DFT results

W(110) (clean surface), W atom (in Cl4W; bonded to 4 Cl, and to 4 W of the surface) of reacted WCl6 (split into Cl4W (on W) and 2 × Cl (on W)), surface concentration Γ = 0.88 nm⁻² by PBEsol ΔSCF on r2SCAN+rVV10 geometries (remark: its lab check passed, but had no case like this; other products may be lower; less sure for a transition metal in a compound) => core-level W 4f7/2 binding energy (from the Fermi level, calibrated to one measured line) 31.66 eV, core-level W 4f7/2 binding-energy shift (relative to the substrate's own line) 0.26 eV